With LAK on r2SCAN geometries, we obtain for an O atom (bonded to 1 In and 2 Ga; 3.70 Å from the defect) at interstitial H (charge +1; as a hydroxyl; nearest metals Ga at 2.3 Å, Ga at 2.5 Å, In at 2.7 Å, In at 2.8 Å and Ga at 3.3 Å) in amorphous In-Ga mixed oxide with a molar In-to-Ga ratio of 1:1 (remark: such values missed their lab check; a learned potential made the glass; includes a lasting rearrangement of the glass) a quadrupole coupling C_Q of ¹⁷O of 3.53 MHz.

Calculations on a 2-atom Pd cluster on bare β-Si3N4(0001) (lowest flat-lying form) with r2SCAN+rVV10 (remark: the surface is metastable, as it has a lower form) yield a shortest Pd-Pd distance within the cluster of 2.67 Å, a shortest distance to a surface N atom of 2.03 Å, a net Bader charge on the cluster of -0.03 e, a net Hirshfeld spin moment on the cluster of 0.0 μB and an adhesion energy against the free cluster frozen in this shape (positive if bound) of 7.37 eV.